According to PBEsol+DMFT, a neutral W vacancy in WCr2PtN (space group P4/mmm) (40-atom cell) has a largest lasting magnetic moment of any d shell in the paramagnetic regime of 2.550 μB and a largest instantaneous d-shell moment m_inst of 3.067 μB.
According to PBEsol+DMFT, TaCrGe(10-10) (space group P-62m) (11.6 Å thick) has a largest lasting magnetic moment of any d shell in the paramagnetic regime of 2.293 μB and a largest instantaneous d-shell moment m_inst of 2.925 μB.
According to PBEsol+DMFT, a (001) film of Sc2NiAl4Si2 (film thickness ~9 Å, plane indexed on the ordered lattice, Lu replacing the outermost Sc atoms) has a largest lasting magnetic moment of any d shell in the paramagnetic regime of 0.012 μB, a largest instantaneous d-shell moment m_inst of 0.936 μB and a quasi-particle mass in units of the bare band mass of 1.010.
At the PBEsol+DMFT level, Mn substituting for Mg in wolframite-type MgWO4 (space group P2/c) (1 in 4) shows a largest lasting magnetic moment of any d shell in the paramagnetic regime of 4.761 μB and a largest instantaneous d-shell moment m_inst of 4.787 μB.
At the PBEsol+DMFT level, Ir replacing Rh (Ir_Rh) in Mg2RhAl3 (space group R-3m) (x_Ir = 25%) shows a largest lasting magnetic moment of any d shell in the paramagnetic regime of 0.000 μB and a largest instantaneous d-shell moment m_inst of 1.045 μB.
At the PBEsol+DMFT level, Co4AsSb3 (space group Pmm2) shows a largest lasting magnetic moment of any d shell in the paramagnetic regime of 0.162 μB and a largest instantaneous d-shell moment m_inst of 1.371 μB.
According to PBEsol+DMFT, a neutral Cr vacancy (V_Cr) in CrNi3 (space group P63/mmc) (24 atoms/cell) has a largest lasting magnetic moment of any d shell in the paramagnetic regime of 2.172 μB and a largest instantaneous d-shell moment m_inst of 2.926 μB.
At the PBEsol+DMFT level, Fe6GaGe (space group P4/mmm) shows a largest lasting magnetic moment of any d shell in the paramagnetic regime of 2.346 μB and a largest instantaneous d-shell moment m_inst of 2.617 μB.
At the PBEsol+DMFT level, Ni14GaAl (space group P4/mmm) shows a largest lasting magnetic moment of any d shell in the paramagnetic regime of 0.264 μB and a largest instantaneous d-shell moment m_inst of 1.033 μB.
At the PBEsol+DMFT level, I replacing Cl (I_Cl) in cubic thallium manganese trichloride (1 of 18 replaced) shows a largest lasting magnetic moment of any d shell in the paramagnetic regime of 4.861 μB and a largest instantaneous d-shell moment m_inst of 4.875 μB.
According to PBEsol+DMFT, Ni replacing Mo (Ni_Mo) in scheelite-type strontium molybdate(VI) (space group I41/a) (1 of 4 replaced) has a largest lasting magnetic moment of any d shell in the paramagnetic regime of 0.069 μB and a largest instantaneous d-shell moment m_inst of 1.299 μB.
According to PBEsol+DMFT, neutral Ge on the Mn site (Ge_Mn) (next to 3 Al, 2 Ge and 7 Mn) in Mn4AlGe (space group Pmc21) (24 atoms/cell) has a largest lasting magnetic moment of any d shell in the paramagnetic regime of 3.162 μB and a largest instantaneous d-shell moment m_inst of 3.408 μB.
At the PBEsol+DMFT level, Ba3Ti2MoO9 (space group P-3m1) shows a largest lasting magnetic moment of any d shell in the paramagnetic regime of 1.476 μB and a largest instantaneous d-shell moment m_inst of 2.033 μB.
According to PBEsol+DMFT, iron disilicide (FeSi2) (space group Cmce) has a largest lasting magnetic moment of any d shell in the paramagnetic regime of 0.000 μB and a largest instantaneous d-shell moment m_inst of 1.554 μB.
According to PBEsol+DMFT, a neutral O vacancy (V_O) (site 3 of 8) in HfTiSi2O8 (space group Cm) (36 atoms/cell) has a largest lasting magnetic moment of any d shell in the paramagnetic regime of 0.875 μB and a largest instantaneous d-shell moment m_inst of 1.266 μB.
At the PBEsol+DMFT level, Sc7Co2Se2(010) (space group Imm2) (6.9 Å thick) shows a largest lasting magnetic moment of any d shell in the paramagnetic regime of 0.068 μB, a largest instantaneous d-shell moment m_inst of 1.375 μB and a quasi-particle mass in units of the bare band mass of 1.024.
At the PBEsol+DMFT level, vanadium(IV) sulfide (VS2) (space group P42/mnm) shows a largest lasting magnetic moment of any d shell in the paramagnetic regime of 0.456 μB, a largest instantaneous d-shell moment m_inst of 1.854 μB and a quasi-particle mass in units of the bare band mass of 1.410.
According to PBEsol+DMFT, a neutral Hf vacancy (V_Hf) (site 2 of 2) in Hf4Nb2C3N3 (space group P2/m) (24 atoms/cell) has a largest lasting magnetic moment of any d shell in the paramagnetic regime of 0.069 μB and a largest instantaneous d-shell moment m_inst of 1.637 μB.
According to PBEsol+DMFT, Ni replacing Li (Ni_Li) (site 1 of 3) in beta-trilithium tantalate (1 of 12 replaced) has a largest lasting magnetic moment of any d shell in the paramagnetic regime of 0.964 μB and a largest instantaneous d-shell moment m_inst of 1.033 μB.
At the PBEsol+DMFT level, CrAl(110) (space group Imma) (6.1 Å thick) shows a largest lasting magnetic moment of any d shell in the paramagnetic regime of 2.798 μB and a largest instantaneous d-shell moment m_inst of 3.248 μB.
According to PBEsol+DMFT, LaRhPF(100) (space group P4/nmm) (3.9 Å thick) has a largest lasting magnetic moment of any d shell in the paramagnetic regime of 0.023 μB, a largest instantaneous d-shell moment m_inst of 1.164 μB and a quasi-particle mass in units of the bare band mass of 1.044.
According to PBEsol+DMFT, a (11-20) film of BaRhTeO6 (film thickness ~8 Å, plane indexed on the ordered lattice, S replacing the outermost O atoms) has a largest lasting magnetic moment of any d shell in the paramagnetic regime of 0.268 μB, a largest instantaneous d-shell moment m_inst of 1.331 μB and a quasi-particle mass in units of the bare band mass of 1.173.
According to PBEsol+DMFT, Ti5Co7(10-10) (space group P-3m1) (8.2 Å thick) has a largest lasting magnetic moment of any d shell in the paramagnetic regime of 0.357 μB, a largest instantaneous d-shell moment m_inst of 1.684 μB and a quasi-particle mass in units of the bare band mass of 1.398.
At the PBEsol+DMFT level, MgMnBr6 (space group P-1) shows a largest lasting magnetic moment of any d shell in the paramagnetic regime of 3.437 μB and a largest instantaneous d-shell moment m_inst of 3.635 μB.